Simulation summary

| crystal | space group | system | method | remark | result |
|---|---|---|---|---|---|
| metal-insulator-metal stack of monoclinic (010) HfO<sub>2</sub> with (001) TiN electrodes and an additional oxygen dose of 3.7 × 10¹⁴ atoms/cm² | - | O atom (bonded to 4 Hf at 2.12 to 2.33 Å; 2.5 Å from the defect's centre; 4.3 Å into the monoclinic HfO2(010) from the electrode's outer plane) at an O vacancy (2.0 Å into the monoclinic HfO2(010) from the electrode's outer plane) in a stack | LAK ΔSCF on r2SCAN geometries | atoms' shifts narrowly missed their lab check; one small model of the interface; a lower structure may be missing; the shift's zero is unsure by a few tenths of an eV | ΔE<sub>B</sub>(O 1s) with respect to the mean E<sub>B</sub> 3 to 5.5 Å from the metal in monoclinic HfO<sub>2</sub>(010) without the defect 0.12 eV |
| amorphous In-Ga oxide (In:Ga = 1:2) | - | O atom (neighbours Ga at 1.83 Å (which has 4 O), Ga at 1.86 Å (4 O), Ga at 1.94 Å (3 O); 3.0 Å from the defect) at an O vacancy (charge 0; the missing O was bonded to 1 In and 2 Ga; nearest metals Ga at 1.6 Å, Ga at 1.7 Å, In at 2.2 Å, In at 3.3 Å and Ga at 3.5 Å) | HSE06 ΔSCF on r2SCAN geometries | not checked against measurements; a learned potential made the glass | O 1s binding energy relative to the average for oxygen in the defect-free film 0.27 eV |
| zircon (ZrSiO<sub>4</sub>) | - | zirconium vacancy (V<sub>Zr</sub>), charge -2, atom: O with 1 O at 1.49 Å, 1 Si at 1.71 Å and 1 Zr at 2.38 Å, 2.3 Å from the defect | HSE06 ΔSCF on r2SCAN geometries | such values missed their lab check | O 1s XPS chemical shift relative to the defect-free host 2.09 eV |
| a-InGaZnO<sub>4</sub> (low density, 5.53 g/cc) | - | O atom (of a hydroxyl; neighbours Ga at 1.94 Å (which has 4 O), Zn at 2.08 Å (4 O), Zn at 2.11 Å (4 O); H at 0.986 Å; 0.99 Å from the defect) at interstitial H (charge +1; as a hydroxyl; nearest metals Zn at 2.5 Å, Ga at 2.5 Å, Zn at 2.5 Å, Ga at 2.7 Å and Zn at 3.0 Å) | HSE06 ΔSCF on r2SCAN geometries | a learned potential made the glass; without the cell's charged background, about 0.2 eV higher per unit of positive charge | O 1s binding energy relative to the average for oxygen in the defect-free film 2.59 eV |
| amorphous Al2O3 on amorphous Si3N4 | - | O atom (bonded to 3 Al at 1.77 to 1.93 Å; 1.1 Å into the amorphous Al2O3 from the interface) in a stack | HSE06 ΔSCF | atoms' shifts narrowly missed their lab check; one small model of the interface | E<sub>B</sub> − ⟨E<sub>B</sub>⟩ for O 1s (average taken inside the amorphous Al<sub>2</sub>O<sub>3</sub>) -0.89 eV |
| amorphous In-Zn oxide (In:Zn = 1:3) | - | O atom (neighbours Zn at 1.98 Å (which has 4 O), Zn at 2.00 Å (4 O), Zn at 2.06 Å (4 O), Zn at 2.09 Å (4 O)), defect-free, quenched sample 1 | r2SCAN ΔSCF | not checked against measurements; a learned potential made the glass | O 1s binding energy relative to the average for oxygen in the defect-free film -0.08 eV |
| H-terminated Si<sub>0.5</sub>Ge<sub>0.5</sub>(100)-(2×1) (one H per dimer atom) | - | O atom (in C2H5O2; bonded to C, and to Si of the surface) of reacted acetic acid (turned into C2H5O2 (with H from the slab, on Si)), coverage 0.82 per nm² | PBEsol ΔSCF on r2SCAN+rVV10 geometries | not checked against measurements; one random arrangement of the alloy; other products may be lower | O 1s CLS vs. C-bonded O in gas-phase AcOH -1.80 eV |
| SiO<sub>2</sub>/Si<sub>0.5</sub>Ge<sub>0.5</sub>(001) stack with the Si<sub>0.5</sub>Ge<sub>0.5</sub> coherently strained to silicon | - | O atom (bonded to 1 H at 1.05 Å and 2 Si at 1.72 to 1.73 Å; bonded to the added H; 4.2 Å into the amorphous SiO2 from the interface) at interstitial H (charge +1; 4.8 Å into the amorphous SiO2 from the interface) in a stack | PBEsol ΔSCF on HSE06 geometries | atoms' shifts narrowly missed their lab check; one small model of the interface; the alloy is an ordered stand-in | oxygen 1s binding energy minus its average over the interior of the amorphous SiO<sub>2</sub> lacking the defect 2.67 eV; initial-state component of the O 1s binding-energy shift, referenced to the average peak position inside the pristine a-SiO<sub>2</sub> 2.83 eV; ΔBE(O 1s), final-state component, w.r.t. avg. BE inside defect-free a-SiO<sub>2</sub> -0.16 eV |
| clean Ru(0001) surface | - | O atom (in O3Ru; bonded to Ru) of the adsorbed product of the step RuO4 → RuO3* + O*, coverage 0.99 per nm² | RPBE ΔSCF on r2SCAN+rVV10 geometries | not checked against measurements; the product may have lower forms | O 1s binding energy plus the adsorbate-free surface's work function minus the 1s binding energy of O bonded to Ru in gaseous RuO<sub>4</sub> -4.76 eV |
| hydroxyl-covered (0001) face of alpha-Al<sub>2</sub>O<sub>3</sub> bearing 15.3 bridged OH groups per square nanometre | - | O atom (in CH3O3S; bonded to S; accepting 2 H bonds from O; one of 2 alike) of the adsorbed product of the step OH* + MeSO3H → O3SMe* + H2O, coverage 0.73 per nm² | r2SCAN ΔSCF on r2SCAN+rVV10 geometries | not checked against measurements; the product may have lower forms | shift in oxygen 1s binding energy from that of oxygen bonded to sulfur in methanesulfonic acid vapor -2.13 eV; initial-state part of the O 1s shift (relative to O bonded to S in gaseous MeSO3H) -0.92 eV; final-state (screening) part of the O 1s shift (relative to O bonded to S in gaseous MeSO3H) -1.21 eV |
| amorphous In-Ga-Zn oxide (In:Ga:Zn = 2:2:1) | - | O atom (of a hydroxyl; neighbours In at 2.17 Å (which has 6 O), In at 2.26 Å (5 O), In at 2.46 Å (6 O); H at 0.988 Å; 0.99 Å from the defect) at interstitial H (charge -1; as a hydroxyl; nearest metals Zn at 2.5 Å, In at 2.6 Å, In at 2.6 Å, Zn at 2.9 Å and Ga at 3.0 Å) | HSE06 ΔSCF on r2SCAN geometries | a learned potential made the glass; metals trap two of the electrons, and in HSE06 such forms are almost never as stable as charge +1; includes a lasting rearrangement of the glass; without the cell's charged background, about 0.2 eV higher per unit of positive charge | O 1s binding energy relative to the average for oxygen in the defect-free film 0.80 eV |
| (-111)-oriented monoclinic HfO<sub>2</sub> after surface hydroxylation (2.3 × 10¹⁴ terminal and 2.3 × 10¹⁴ bridging OH groups/cm²) | - | O atom (in C12H27HfO3; bonded to C and Hf, and to Hf of the surface; one of 2 alike) of the adsorbed product of the step O-H* + Hf(OtBu)4 → O-Hf(OtBu)3* + tBuOH, coverage 0.76 per nm² | HSE06 ΔSCF on r2SCAN+rVV10 geometries | not checked against measurements; the product may have lower forms | core-level O 1s binding-energy shift (relative to O bonded to C and Hf in gaseous Hf(OtBu)4) 0.32 eV |
| pair of (001) TiN electrodes separated by amorphous HfO<sub>2</sub> and amorphous SiO<sub>2</sub> (stack enriched in O by 1.7 atoms/nm²) | - | O atom (bonded to 2 Si at 1.60 to 1.63 Å with an angle of 156°; 2.5 Å from the defect's centre; 4.5 Å into the amorphous SiO2 from the electrode's outer plane) at F on O's site (2.1 Å into the amorphous SiO2 from the electrode's outer plane) in a stack | r2SCAN ΔSCF | atoms' shifts narrowly missed their lab check; one small model of the interface; the shift's zero is unsure by a few tenths of an eV; includes this model's interface dipole | O 1s core-level shift relative to the mean binding energy 3 to 5.5 Å from the metal in defect-free amorphous HfO<sub>2</sub> 1.87 eV |
| orthorhombic Hf<sub>0.5</sub>Zr<sub>0.5</sub>O<sub>2</sub>(100) slab supported on non-crystalline SiO<sub>2</sub> | - | O atom (bonded to 2 Hf at 2.13 to 2.22 Å and 2 Zr at 2.20 to 2.26 Å; 4.9 Å from the defect's centre; 2.4 Å into the orthorhombic Hf0.5Zr0.5O2 from the interface) at an O vacancy (charge 0; 2.1 Å into the amorphous SiO2 from the interface) in a stack | HSE06 ΔSCF | atoms' shifts narrowly missed their lab check; one small model of the interface; the alloy is an ordered stand-in | ΔBE (O 1s, same atom, with defect minus without) -0.02 eV |
| SiO2 on Si(001) (model 2) | - | O atom (bonded to 2 Si at 1.62 to 1.67 Å with an angle of 119°; 1.4 Å from the defect's centre; 1.3 Å into the Si from the interface) at a regular Si-Si bond with added H and NH2 (charge 0; 0.4 Å into the Si from the interface) in a stack | HSE06 ΔSCF | atoms' shifts narrowly missed their lab check; one small model of the interface | ΔBE (O 1s, same atom, with defect minus without) -0.19 eV |
| ordered Hf<sub>0.5</sub>Zr<sub>0.5</sub>O<sub>2</sub> | Pc | tantalum-on-hafnium substitution (Ta<sub>Hf</sub>), polar orthorhombic phase, Hf and Zr in alternate (001) planes, charge +1, atom: O with 1 Ta at 1.93 Å, 1 Hf at 2.22 Å and 1 Zr at 2.27 Å, 1.9 Å from the defect | r2SCAN ΔSCF | such values missed their lab check | oxygen 1s core-electron binding energy minus its value at the same site in the defect-free lattice 0.57 eV; O 1s core-level binding energy shift relative to the average over O sites in the perfect crystal 0.34 eV; initial-state contribution to the O 1s core-level shift relative to the same site in the perfect crystal 0.70 eV; final-state term of the O 1s CLS (referenced to the equivalent site in the defect-free bulk) -0.13 eV |